Within r²SCAN + T-matrix and Boltzmann transport, beryllium incorporated on the zinc sublattice in zinc blende ZnSe in F$\bar{4}$3m (charge q = 0, n$_{def}$ = 1×10²⁰ cm⁻³) (remark: this method missed its lab check; a lower structure may have been missed; this charge state may not be the stable one) is found to have a phonon thermal conductivity k$_{ph}$ at 300 K for a Casimir length of 20 nm of 3.74 W/m·K, a phonon thermal conductivity k$_{ph}$ at 300 K for a Casimir length of 100 nm of 7.21 W/m·K and a phonon thermal conductivity k$_{ph}$ at 300 K for a Casimir length of 1000 nm of 12.0 W/m·K.
Within r²SCAN + T-matrix and Boltzmann transport, tin incorporated on the magnesium sublattice in magnesium oxide in Fm$\bar{3}$m (charge q = 0, n$_{def}$ = 1×10²⁰ cm⁻³) (remark: this method missed its lab check) is found to have a phonon thermal conductivity k$_{ph}$ at 300 K for a Casimir length of 20 nm of 15.4 W/m·K, a phonon thermal conductivity k$_{ph}$ at 300 K for a Casimir length of 100 nm of 22.6 W/m·K and a phonon thermal conductivity k$_{ph}$ at 300 K for a Casimir length of 1000 nm of 29.1 W/m·K.
Oxygen at an interstitial site in 4H-silicon carbide (4H, q = -2, n$_{def}$ = 1×10²⁰ cm⁻³, without phonon-carrier scattering, isotropic average) was studied in PBEsol (partly with r²SCAN force constants) + T-matrix and Boltzmann transport (remark: the same calculation in r2SCAN missed its lab check on dopants that give free carriers; the defect's scattering is probably a little low), where its lattice thermal conductivity κ$_L$ at 300 K with the defect modeled as a massless force-constant perturbation equals 276 W/m·K.
Within PBEsol (partly with r²SCAN force constants) + T-matrix and Boltzmann transport, chromium incorporated on the aluminum sublattice in α-alumina in R$\bar{3}$c (uncharged, 3 unpaired electrons per defect, mean over crystal directions) (remark: the same calculation in r2SCAN missed its lab check; leaves out scattering by the defect's spin or reorientation) is found to have a lattice thermal conductivity at 300 K for a defect concentration of 1 × 10¹⁷ cm⁻³ of 36.5 W/m·K, a κ$_L$ at 300 K with 1 × 10¹⁸ defects/cm³ of 36.4 W/m·K, a κ$_{lat}$(300 K) at a defect concentration of 1×10¹⁹ cm⁻³ of 36.2 W/m·K, a lattice thermal conductivity (LTC) with 1 × 10^20 defects/cm^3 at T = 300 K of 34.4 W/m·K and a 300 K lattice thermal conductivity at a defect density of 1E21 cm-3 of 25.6 W/m·K.
Magnesium at an interstitial site in zinc blende gallium arsenide (defects of charge +2 at 1 × 10²⁰ cm⁻³, no scattering by free electrons or holes) was studied in PBEsol (partly with r²SCAN force constants) + T-matrix and Boltzmann transport (remark: the same calculation in r2SCAN missed its lab check on dopants that give free carriers; the defect's scattering is probably a little low), where its phonon thermal conductivity k$_{ph}$ at 300 K for a Casimir length of 20 nm equals 4.69 W/m·K, its phonon thermal conductivity k$_{ph}$ at 300 K for a Casimir length of 100 nm equals 9.38 W/m·K and its phonon thermal conductivity k$_{ph}$ at 300 K for a Casimir length of 1000 nm equals 17.8 W/m·K.
Oxygen incorporated on the phosphorus sublattice in cubic gallium phosphide (defects of charge +1 at 1 × 10²⁰ cm⁻³, no scattering by free electrons or holes) was studied in HSE06 (partly with r²SCAN force constants) + T-matrix and Boltzmann transport (remark: the same calculation in r2SCAN missed its lab check on dopants that give free carriers), where its lattice thermal conductivity κ$_L$ at 300 K in the mass-only approximation for defect scattering equals 109 W/m·K.
Within r²SCAN + T-matrix and Boltzmann transport, hydrogen incorporated on the phosphorus sublattice in zinc blende aluminum phosphide (charge state +2, off-center H, free-carrier scattering neglected, defect concentration 1×10²⁰ cm⁻³) (remark: this method missed its lab check on dopants that give free carriers; the defect's scattering is probably a little low) is found to have a phonon thermal conductivity k$_{ph}$ at 300 K for a Casimir length of 20 nm of 9.59 W/m·K, a phonon thermal conductivity k$_{ph}$ at 300 K for a Casimir length of 100 nm of 17.1 W/m·K and a phonon thermal conductivity k$_{ph}$ at 300 K for a Casimir length of 1000 nm of 27.1 W/m·K.
Vanadium incorporated on the zinc sublattice in indium gallium zinc oxide in R3m (orientationally averaged, ordered configuration, 1×10²⁰ cm⁻³ defects in the +3 charge state, without scattering by free carriers) was studied in r²SCAN + T-matrix and Boltzmann transport (remark: this method missed its lab check on dopants that give free carriers; the defect's scattering is probably a little low; the real, disordered material conducts heat much less well), where its phonon thermal conductivity k$_{ph}$ at 300 K for a Casimir length of 20 nm equals 4.45 W/m·K, its phonon thermal conductivity k$_{ph}$ at 300 K for a Casimir length of 100 nm equals 6.97 W/m·K and its phonon thermal conductivity k$_{ph}$ at 300 K for a Casimir length of 1000 nm equals 11.3 W/m·K.
Indium incorporated on the zirconium sublattice in baddeleyite (zirconia) (defect charge -1, excluding free-carrier scattering, n$_{def}$ = 1×10²⁰ cm⁻³, cell with a < b < c) was studied in PBEsol (partly with r²SCAN force constants) + T-matrix and Boltzmann transport (remark: the same calculation in r2SCAN missed its lab check on dopants that give free carriers; the defect's scattering is probably a little low; the host's anharmonic force constants fit less well than usual), where its lattice thermal conductivity along the a axis at 300 K equals 9.76 W/m·K, its lattice thermal conductivity along the b axis at 300 K equals 11.6 W/m·K and its lattice contribution to the thermal conductivity normal to both the a and b axes at 300 K equals 8.75 W/m·K.
Within HSE06 (partly with r²SCAN force constants) + T-matrix and Boltzmann transport, niobium incorporated on the indium sublattice in zinc blende indium phosphide (defects of charge +2 at 1 × 10²⁰ cm⁻³, no scattering by free electrons or holes) (remark: the same calculation in r2SCAN missed its lab check on dopants that give free carriers; the defect's scattering is probably a little low; from a small supercell, whose images affect the defect strongly) is found to have a phonon thermal conductivity k$_{ph}$ at 300 K for a Casimir length of 20 nm of 3.58 W/m·K, a phonon thermal conductivity k$_{ph}$ at 300 K for a Casimir length of 100 nm of 7.57 W/m·K and a phonon thermal conductivity k$_{ph}$ at 300 K for a Casimir length of 1000 nm of 14.7 W/m·K.
Iron incorporated on the aluminum sublattice in wurtzite aluminum nitride (charge q = 0, 2S = 5, n$_{def}$ = 1×10²⁰ cm⁻³, direction-averaged) was studied in PBEsol (partly with r²SCAN force constants) + T-matrix and Boltzmann transport (remark: the same calculation in r2SCAN missed its lab check; leaves out scattering by the defect's spin or reorientation), where its lattice thermal conductivity κ$_L$ at 300 K in the mass-only approximation for defect scattering equals 209 W/m·K and its LTC at 300 K with the defect modelled solely by changes in interatomic force constants equals 262 W/m·K.
Pt on C's site in C in Fd-3m (charge +2, no free-carrier scattering, 1e20 defects/cm³) was studied in r²SCAN + T-matrix and Boltzmann transport (remark: this method missed its lab check on dopants that give free carriers), where its lattice thermal conductivity κ$_L$ at 300 K in the mass-only approximation for defect scattering equals 491 W/m·K and its LTC at 300 K with the defect modelled solely by changes in interatomic force constants equals 962 W/m·K.
Within PBEsol (partly with r²SCAN force constants) + T-matrix and Boltzmann transport, hydrogen incorporated on the oxygen sublattice in monoclinic hafnium oxide in P2$_1$/c (O site with CN = 3, H off-center, q = -1, defect conc. 1E20/cm3, excl. free-carrier scattering, direction-averaged) (remark: the same calculation in r2SCAN missed its lab check on dopants that give free carriers; the defect's scattering is probably a little low; the change in the bonds probably reaches beyond the atoms calculated; the host's anharmonic force constants fit less well than usual; rough, as an atom is too loosely held to be harmonic) is found to have a phonon thermal conductivity k$_{ph}$ at 300 K for a Casimir length of 20 nm of 4.56 W/m·K, a phonon thermal conductivity k$_{ph}$ at 300 K for a Casimir length of 100 nm of 6.61 W/m·K and a phonon thermal conductivity k$_{ph}$ at 300 K for a Casimir length of 1000 nm of 8.97 W/m·K.
Within PBEsol (partly with r²SCAN force constants) + T-matrix and Boltzmann transport, a calcium substitutional in germanium-I (charge state -2, Ca relaxed off-center, resembling an interstitial–vacancy pair, free-carrier scattering neglected) (remark: the same calculation in r2SCAN missed its lab check on dopants that give free carriers; rough, as it's largely extrapolated to long waves; from a small supercell, whose images affect the defect strongly; the host's gap nearly or wholly closes in this functional; rough, as an atom is too loosely held to be harmonic; sensitive to a small gap between the defect's levels) is found to have a 300 K lattice thermal conductivity at a defect density of 1E21 cm-3 of 6.32 W/m·K.
Within r²SCAN + T-matrix and Boltzmann transport, boron incorporated on the tin sublattice in rutile tin dioxide in P4$_2$/mnm (defect charge -1, off-center B resembling an interstitial next to a vacancy, scattering by free carriers excluded, mean over crystal directions) (remark: this method missed its lab check on dopants that give free carriers; the defect's scattering is probably a little low) is found to have a lattice thermal conductivity at 300 K for a defect concentration of 1 × 10¹⁷ cm⁻³ of 47.1 W/m·K, a κ$_L$ at 300 K with 1 × 10¹⁸ defects/cm³ of 46.6 W/m·K, a κ$_{lat}$(300 K) at a defect concentration of 1×10¹⁹ cm⁻³ of 42.9 W/m·K, a lattice thermal conductivity (LTC) with 1 × 10^20 defects/cm^3 at T = 300 K of 27.4 W/m·K and a 300 K lattice thermal conductivity at a defect density of 1E21 cm-3 of 10.9 W/m·K.
Within HSE06 (partly with r²SCAN force constants) + T-matrix and Boltzmann transport, iron incorporated on the boron sublattice in c-boron nitride (defects of charge +1 at 1 × 10²⁰ cm⁻³, no scattering by free electrons or holes) (remark: the same calculation in r2SCAN missed its lab check on dopants that give free carriers; the defect's scattering is probably a little low; from a small supercell, whose images affect the defect strongly) is found to have a LTC at 300 K with the defect modelled solely by changes in interatomic force constants of 585 W/m·K.